First-principles data

Q: What does RPBE//rev-vdW-DF2 give for CH3C(O)NCH on the (111) surface of rhodium (remark: the same calculation in rev-vdW-DF2 missed its lab check; some starts fell apart, so it may be short-lived)?
A: The formation energy relative to CH4(g), NH3(g), H2O(g) and H2(g) is 4.79 eV.

Q: What does optB88-vdW//rev-vdW-DF2 give for CH2CHC adsorbed on Al-terminated γ-TiAl(110) (remark: the same calculation in rev-vdW-DF2 missed its lab check)?
A: The ΔE_form (ref. CH4(g) and H2(g)) is 3.03 eV.

Task: estimate the RPBE//rev-vdW-DF2 result for CH2C(C)CHC on the (0001) surface of ruthenium (remark: the same calculation in rev-vdW-DF2 missed its lab check).
Answer: ΔE_form (ref. CH4(g) and H2(g)) 6.11 eV

Task: estimate the HISS result for Cl on O's site in amorphous In-Zn oxide (In:Zn = 5:1) (at an O site originally bonded to In at 2.04 Å, In at 2.11 Å, In at 2.15 Å, Fermi level at the conduction band minimum, against ½Cl2 and ½O2) (remark: a learned potential made the glass; not checked against measurements; one site in one model; includes a lasting rearrangement of the glass).
Answer: E_form, charge state -1 3.36 eV

Q: What does rev-vdW-DF2 give for CH2C(O)CHCO on the (111) surface of nickel (remark: this method missed its lab check)?
A: The formation energy relative to CH4(g), H2O(g) and H2(g) is 4.78 eV.

Q: What does r²SCAN+rVV10//rev-vdW-DF2 give for Mo(CH3)Cl4 adsorbed on Mo(111) (remark: the same calculation in rev-vdW-DF2 missed its lab check; some starts fell apart, so it may be short-lived)?
A: The E_f (vs. Mo(s), CH4(g), HCl(g), H2(g)) is -6.82 eV.

Task: estimate the RPBE//rev-vdW-DF2 result for the C(C)CCHCHCH ring adsorbed on Al/Sc-terminated Al3Sc(111) (remark: the same calculation in rev-vdW-DF2 missed its lab check).
Answer: ΔE_form (ref. CH4(g) and H2(g)) 9.16 eV

Task: estimate the DD-PBE0 result for incorporated water (one molecule, as H2O or two hydroxyls) in amorphous In-Ga-Zn-O with [In]:[Ga]:[Zn] = 2:1:2 (mean over sites beside voids, Fermi level at the conduction band minimum, against water vapour) (remark: a learned potential made the glass; not checked against measurements, and a related check on crystals missed; without dispersion).
Answer: formation energy (charge 0, as two hydroxyls) -0.71 eV and formation energy (charge 0, as a whole molecule) -0.51 eV

Task: estimate the r²SCAN+rVV10//rev-vdW-DF2 result for Si2 on the (211) surface of iridium (remark: the same calculation in rev-vdW-DF2 missed its lab check; some starts fell apart, so it may be short-lived).
Answer: ΔE_form (ref. SiH4(g) and H2(g)) -3.85 eV

Task: estimate the HISS result for an O vacancy near the interface of amorphous HfO2 on amorphous InGaZn4O7 (4.0 Å into the amorphous InGaZn4O7 from interface 1, at a site bonded to 1 In + 3 Zn, Fermi level at the VBM of amorphous InGaZn4O7, against O2 molecules) (remark: one site in one model; not checked against measurements).
Answer: E_form(q = +1) 0.92 eV

Q: What does optB88-vdW//rev-vdW-DF2 give for CH3CHCH adsorbate on Si-terminated RhSi(011) with the MnP structure (lattice axes b < a < c) (remark: the same calculation in rev-vdW-DF2 missed its lab check)?
A: The ΔE_form (ref. CH4(g) and H2(g)) is 2.28 eV.

Q: What does rev-vdW-DF2 give for surface-bound AlH2 on aluminum-terminated RuAl(100) (remark: this method missed its lab check)?
A: The reaction energy for formation from Al(s) and H2(g) is -0.48 eV.

Q: What does DD-PBE0 give for interstitial F in amorphous InGaZnO4 (cooled at 270 K/ps) (at a site where it rests at charge -1 as a fluoride ion, with F bonded to In at 2.15 Å, In at 2.16 Å, In at 2.55 Å, Fermi level at the conduction band minimum, against ½F2) (remark: a learned potential made the glass; not checked against measurements; one site in one model)?
A: The E_form, charge state -1 is -3.99 eV.

Q: What does HISS give for Cl on O's site in amorphous Ga-Zn oxide (Ga:Zn = 1:2) (at an O site originally bonded to Ga at 1.85 Å, Zn at 1.97 Å, Zn at 2.02 Å, Zn at 2.12 Å, Fermi level at the conduction band minimum, against ½Cl2 and ½O2) (remark: a learned potential made the glass; not checked against measurements; one site in one model)?
A: The E_form, charge state +1 is 2.50 eV.

Q: What does HISS give for interstitial Cl in amorphous Ga-Zn oxide (Ga:Zn = 1:5) (at a site where it rests at charge -1 as a chloride ion, with Cl bonded to Zn at 2.37 Å, Zn at 2.41 Å, Zn at 2.81 Å, Fermi level at the conduction band minimum, against ½Cl2) (remark: a learned potential made the glass; not checked against measurements; one site in one model)?
A: The E_form, charge state -1 is -1.88 eV.

Task: estimate the RPBE//rev-vdW-DF2 result for SiH3SiH2 adsorbed on the (010) surface of ScSi with mixed Sc/Si termination (lattice parameters c < a < b) (remark: the same calculation in rev-vdW-DF2 missed its lab check).
Answer: ΔE_form (ref. SiH4(g) and H2(g)) -0.93 eV

Q: What does hybrid DFT (HSE06) give for an interstitial N2 molecule in amorphous In-Ga oxide (In:Ga = 1:5) (at a site beside a void where it rests at charge 0 as an N2 molecule, with N bonded to no metal, and N bonded to no metal, Fermi level at the conduction band minimum, against N2 gas) (remark: a learned potential made the glass; not checked against measurements; without dispersion; one site in one model)?
A: The E_form, charge state 0 is 1.26 eV.

Q: What does r²SCAN+rVV10//rev-vdW-DF2 give for CHNH2 adspecies on the Si termination of tetragonal MoSi2(112) (remark: the same calculation in rev-vdW-DF2 missed its lab check; the surface itself rearranges)?
A: The formation energy relative to CH4(g), NH3(g) and H2(g) is 1.33 eV.

Task: estimate the DD-PBE0 result for a peroxide defect formed by hole self-trapping (charge state +2) in a-In2O3 (average of sites at the valence band top, EF set to the conduction band minimum, perfect film as the energy zero) (remark: a learned potential made the glass; not checked against measurements, and a related check on crystals missed).
Answer: E_form, charge state +2 2.60 eV

Task: estimate the HISS result for extra H atom at an interstitial site near the amorphous HfO2/amorphous In3GaZn2O8 interface (3.0 Å into the amorphous In3GaZn2O8 from interface 1, bonded to 1 O at charge +1, bonded to 2 O at charge -1, Fermi level at the VBM of amorphous In3GaZn2O8, against H2 molecules) (remark: one site in one model; the H stays a proton, with its electrons on the stack's own atoms; its depth differs with its charge; not checked against measurements).
Answer: E_form(q = -1) 4.23 eV

Task: estimate the HISS result for F_i defect in amorphous In-Ga-Zn oxide, cation ratio In:Ga:Zn = 2:1:3 (at a site where it rests at charge -1 as a fluoride ion, with F bonded to Zn at 1.99 Å, Zn at 2.00 Å, Zn at 2.34 Å, Zn at 2.36 Å, Fermi level at the conduction band minimum, against ½F2) (remark: a learned potential made the glass; not checked against measurements; one site in one model; includes a lasting rearrangement of the glass).
Answer: E_form, charge state -1 -3.39 eV

Q: What does RPBE//rev-vdW-DF2 give for CH3NCH2O on the (111) surface of copper (remark: the same calculation in rev-vdW-DF2 missed its lab check)?
A: The formation energy relative to CH4(g), NH3(g), H2O(g) and H2(g) is 4.34 eV.

Task: estimate the r²SCAN+rVV10//rev-vdW-DF2 result for MoO(HCl)(NH2) adsorbed on the Mo/N-terminated (001) surface of β-Mo2N (remark: the same calculation in rev-vdW-DF2 missed its lab check; some starts fell apart, so it may be short-lived).
Answer: formation energy with Mo(s), HCl(g), NH3(g), H2O(g) and H2(g) as reference species -1.57 eV

Q: What does DFT (r2SCAN) give for N_O in amorphous In-Ga-Zn-O (In:Ga:Zn = 3:1:1) (O site, original bond lengths 2.00 Å (Ga) and 2.19, 2.32, 2.34 Å (In), Fermi energy at the CBM, relative to ½N2 and ½O2) (remark: a learned potential made the glass; not checked against measurements, and a related check on crystals missed; one site in one model)?
A: The E_form, charge state +1 is 5.71 eV and the E_form, charge state -1 is 4.34 eV.

Task: estimate the HSE06 (relaxed in HSE06) result for an interstitial O2 molecule in amorphous In-Ga-Zn oxide (In:Ga:Zn = 1:3:6) (relative to gas-phase O2 with the Fermi level at the bottom of the conduction band, in the configuration beside a void that for defect charge 0 is triplet O2, one oxygen atom bonded to zinc at 2.43 Å and the other to no metal) (remark: a learned potential made the glass; not checked against measurements, and a related check on crystals missed; without dispersion; one site in one model).
Answer: E_form, charge state 0 0.99 eV, E_form, charge state -1 0.02 eV and E_form, charge state -2 -0.31 eV

Task: estimate the RPBE//rev-vdW-DF2 result for SiCl2OCH(CH2N(CH3)2)(CH3) adsorbed on Ni/Si-terminated NiSi(010) (axes b < a < c) (remark: the same calculation in rev-vdW-DF2 missed its lab check; the surface itself rearranges).
Answer: formation energy (against CH4(g), NH3(g), H2O(g), SiH4(g), HCl(g) and H2(g)) 3.03 eV

Task: estimate the RPBE//rev-vdW-DF2 result for atomic H adsorbed on Al/Ni-terminated NiAl(110) (remark: the same calculation in rev-vdW-DF2 missed its lab check).
Answer: reaction energy of formation from gaseous H2 -0.18 eV

Q: What does hybrid DFT (HSE06) give for near-interface oxygen vacancy in a-HfO2/a-InGaZnO4 (d = 2.7 Å from interface 1 into a-InGaZnO4, first shell 1 Ga / 1 In / 1 Zn, EF = EV (a-InGaZnO4), μ ref. O2 molecule) (remark: one site in one model; not checked against measurements)?
A: The E_form(q = +1) is 0.54 eV and the E_form(q = 0) is 3.00 eV.

Q: What does HISS give for interstitial O in amorphous In-Ga-Zn oxide (In:Ga:Zn = 1:1:4) (at a site where it rests at charge 0 as a peroxide ion, with O bonded to Zn at 2.00 Å, In at 2.23 Å, and O bonded to Zn at 1.97 Å, Zn at 1.98 Å, Fermi level at the conduction band minimum, against ½O2) (remark: a learned potential made the glass; not checked against measurements, and a related check on crystals missed; one site in one model; includes a lasting rearrangement of the glass)?
A: The E_form, charge state -2 is -2.34 eV.

Task: estimate the rev-vdW-DF2 result for atomic Si adsorbed on Si-terminated CoSi2(111) (remark: this method missed its lab check).
Answer: ΔE_form (ref. SiH4(g) and H2(g)) -0.27 eV

Q: What does HSE06 (relaxed in HSE06) give for O_i defect in amorphous In-Ga-Zn oxide, cation ratio In:Ga:Zn = 3:1:2 (at a site where it rests at charge 0 as a peroxide ion, with O bonded to Ga at 1.86 Å, In at 2.27 Å, and O bonded to Zn at 2.02 Å, In at 2.32 Å, Fermi level at the conduction band minimum, against ½O2) (remark: a learned potential made the glass; not checked against measurements, and a related check on crystals missed; one site in one model)?
A: The E_form, charge state 0 is 0.71 eV, the E_form, charge state -1 is 0.66 eV and the E_form, charge state -2 is -0.31 eV.

Q: What does hybrid DFT (HSE06) give for F_O in amorphous In-Ga-Zn-O (In:Ga:Zn = 3:2:1) (O site with d(O–Ga) = 1.91 Å, d(O–In) = 2.17, 2.21 Å and d(O–Zn) = 2.24 Å in the defect-free cell, εF at CBM, μ = ½E(F2) and ½E(O2)) (remark: a learned potential made the glass; not checked against measurements; one site in one model)?
A: The E_form, charge state +1 is -1.13 eV and the E_form, charge state -1 is 0.87 eV.